DFT results

We ran DFT (r2SCAN) on substitutional selenium on the arsenic site (site 4 of 8) in monoclinic Al3Ga2In3As8 (Cm, #8) (1 in 24) (remark: doubtful) and found that its substitution energy is 0.37 eV.
We ran hybrid DFT (HSE06) on tetragonal PtNi(001) (I4_1/amd, #141) (7.6 Å film) (remark: doubtful: it includes the strain energy of another functional's geometry) and found that its surface formation energy is 1.75 J/m2.
We ran DFT (LDA) on the (100) surface of MnAgZn (P4/nmm) (4.2 Å film) (remark: doubtful: the cell's symmetry or starting geometry may have kept it from a lower structure) and found that its E_vac − E_F is 3.62 eV.
We ran hybrid DFT (HSE06) on parkerite-type Bi2Rh3Se2 and found that its formation energy from the elements is -0.50 eV per atom.
When MgCd2ZnS3Te (Pm) is calculated with DFT (r2SCAN), the bulk modulus K is 57 GPa.
We ran DFT-PBEsol on triclinic AgCuPd4 (P-1, #2) and found that its volume per atom is 14.4 Å^3/atom.
We ran rSCAN on substitutional antimony on the tellurium site in monoclinic Ga2SeTe2 (Cm, #8) (1 in 14) (remark: doubtful: it includes the strain energy of another functional's geometry) and found that its substitution energy is 1.28 eV.
We ran DFT (r2SCAN) on Na6CdGe2 (C2/m) and found that its formation energy from the elements is -0.14 eV per atom.